| crystal | space group | method | mean Nd Bader volume [Å³] | mean Co Bader volume [Å³] | mean Ga Bader volume [Å³] | mean S Bader volume [Å³] |
|---|---|---|---|---|---|---|
| Nd₃CoGaS₇ | #173 | DFT-r2SCAN | 18.7 | 10.8 | 11.7 | 26.4 |